| Crystal | Symmetry | System | Theory | Remark | Result |
|---|---|---|---|---|---|
| CuZrP2 | P4/nmm | (1 0 0) facet, film 7.1 angstroms in thickness | MS-B86bl | - | N(E) within ~0.2 eV of EF 0.321 states/eV per atom |
| Ni4ZnAl | C2/m | (1 0 0) facet, film 3.8 angstroms in thickness | HSE | - | N(E) within ~0.2 eV of EF 0.670 states/eV per atom |
| Ag5Al | P-62m | (10-10) surface, 17.1 Å film | r²SCAN | - | N(E) within ~0.2 eV of EF 0.298 states/eV per atom |
| FeRh2Pt | I-4m2 | (100) surface, 5.7 Å film | GGA-PBEsol | - | N(E) within ~0.2 eV of EF 1.523 states/eV per atom; degree of spin polarisation around EF 0.45 %; largest local magnetic moment (spin contribution) 3.096 μB |
| SrCaPtAl | R3m | (11-20) facet, film 8.6 angstroms in thickness | TM | doubtful | N(E) within ~0.2 eV of EF 0.800 states/eV per atom |
| Ta5Ru3 | P4/mmm | (1 1 0) facet, film 11.2 angstroms in thickness | GGA-PBEsol | - | N(E) within ~0.2 eV of EF 0.894 states/eV per atom |
| Mg2Au3Bi | P4/mmm | - | rVV10 | - | N(E) within ~0.2 eV of EF 0.363 states/eV per atom |
| Ti5ZnGa2 | I4/mmm | (1 0 0) facet, film 6.0 angstroms in thickness | LDA | - | N(E) within ~0.2 eV of EF 1.614 states/eV per atom |
| TiCoNiCu | P4mm | (1 1 0) facet, film 4.2 angstroms in thickness | LDA | doubtful: the average over energy may be far from the value at the Fermi level itself, and can even change the other way | N(E) within ~0.2 eV of EF 0.971 states/eV per atom |
| Ni2CuIn | I-4m2 | (100) surface, 9.3 Å film | HSE | - | N(E) within ~0.2 eV of EF 0.399 states/eV per atom |
| CoNiGe | P-62m | - | LDA | - | N(E) within ~0.2 eV of EF 1.075 states/eV per atom |
| CaYRh4Sn2 | P-6m2 | (11-20) facet, film 6.7 angstroms in thickness | HSE12 | - | N(E) within ~0.2 eV of EF 0.356 states/eV per atom |
| V4CrMn | P4/mmm | - | LDA | - | N(E) within ~0.2 eV of EF 0.845 states/eV per atom |
| Hf2Sb | I4/mmm | (0 0 1) facet, film 18.9 angstroms in thickness | GGA-PBEsol | - | N(E) within ~0.2 eV of EF 1.099 states/eV per atom |
| TiPdNiAl | F-43m | (1 1 0) facet, film 12.8 angstroms in thickness | GGA-PBEsol | - | N(E) within ~0.2 eV of EF 0.763 states/eV per atom |
| Ir2Co | - | (110)-cut slab, approximately 9 Å thick, {100} in cubic notation | rev-vdW-DF2 | - | N(E) within ~0.2 eV of EF 1.349 states/eV per atom; degree of spin polarisation around EF -15.25 %; largest local magnetic moment (spin contribution) 1.106 μB |
| Ir3PtGa4 | P4/mmm | (1 1 0) facet, film 10.3 angstroms in thickness | HISS | - | N(E) within ~0.2 eV of EF 0.238 states/eV per atom |
| NbPd2 | I4/mmm | (1 0 0) facet, film 5.0 angstroms in thickness | HSE | - | N(E) within ~0.2 eV of EF 0.396 states/eV per atom |
| Ti3MoGa2 | P4/mmm | - | r²SCAN+SOC | - | N(E) within ~0.2 eV of EF 0.530 states/eV per atom |
| PdCo3SiGe3 | Cm | (0 1 0) facet, film 8.9 angstroms in thickness | GAM | - | N(E) within ~0.2 eV of EF 0.672 states/eV per atom |
| YPt2Sn | P63/mmc | (10-10) surface, 3.9 Å film | r²SCAN | - | N(E) within ~0.2 eV of EF 0.647 states/eV per atom |
| Zr2Si (dizirconium silicide) | I4/mmm | (1 0 0) facet, film 3.9 angstroms in thickness | HSE | - | N(E) within ~0.2 eV of EF 0.915 states/eV per atom |
| MgAg3Ga3 | - | (10-11)-cut slab, around 13 Å in thickness, indices relative to the ordered structure's axes | r²SCAN | doubtful | N(E) within ~0.2 eV of EF 0.264 states/eV per atom |
| CaPtAl2 | - | (11-20)-cut slab, ~9 Å thick, indexed on the ordered crystal's axes, outermost Al replaced by Mg | HSE | - | N(E) within ~0.2 eV of EF 0.444 states/eV per atom |